Calculated properties

With PBEsol, we obtain for SrMgCu2Si2 in P-3m1 a bulk elastic modulus of 77 GPa.

With r2SCAN, we obtain for dicopper antimonide (Cu2Sb) in Fm-3m a ΔE_f of 0.14 eV/atom. In experiments on Cu2Sb (γ, P4/nmm), the formation enthalpy is -12.6 kJ/mol.

Calculations on BaTiAs2O8 in C2/m with PBEsol (remark: without LO-TO splitting) yield a highest phonon wavenumber at q = 0 (without LO–TO splitting) of 916 cm-1.

Calculations on La3Tl2Ga in P-3m1 with PBEsol+D3(BJ) yield a density of states within about 0.4 eV of the Fermi energy of 0.867 states/eV per atom.

With HSE06, we obtain for Zr3TiNb2N6 in C2/m a mean atomic volume of 11.0 Å³/atom.

Calculations on TaMo2S5Se in P3m1 with rVV10 yield a lowest q = 0 optical phonon frequency ν_opt (minus sign if imaginary) of 21.14 cm-1.

Calculations on cubic cadmium(II) telluride (under an applied pressure of 4 GPa) with PBEsol yield a Voigt–Reuss–Hill shear modulus of 12.17 GPa, an aggregate Young's modulus Y (VRH) of 34.19 GPa, a C11 of 69.11 GPa, a C12 of 55.44 GPa and a C44 of 17.89 GPa. Measurements on CdTe (F-43m) at ambient pressure find a shear modulus of 13.9 GPa (polycrystal) and a C11 of 53.5 GPa (300 K). Measurements on CdTe (cubic, F-43m) at ambient pressure find a Young's modulus of 36.52 GPa, a C12 of 36.8 GPa (single crystal) and a C44 of 20.4 GPa.

Calculations on stannite copper cadmium germanium sulfide with vdW-DF3-opt1 (remark: doubtful: the gap is so narrow that the bands may be inverted) yield a directionally averaged hole effective mass (harmonic mean) of 0.172 m_e.

With r2SCAN+D3(BJ)-ATM, we obtain for BeHg2Te3 in Cmc21 a calculated E_g of 0.82 eV.

With PBEsol, we obtain for Sr2RuGa in R3m ((0001) biaxial strain, ε_∥ = +1.5%, ε_⊥ = 0) a density of states within about 0.2 eV of the Fermi energy of 0.842 states/eV per atom, a mean Fermi speed of 3.420 10⁵ m/s, a strain energy of 5.257 meV atom⁻¹ and a half-trace of the in-plane stress tensor (compression negative) of 1.647 GPa.

Calculations on Sn2GeSi in P-4m2 with r2SCAN yield a calculated direct band gap of 0.272 eV.

Calculations on MgScCuTe3 in P21/m with PBEsol (remark: doubtful: the gap is so narrow that the bands may be inverted) yield an effective mass of electrons of 0.39 m_e.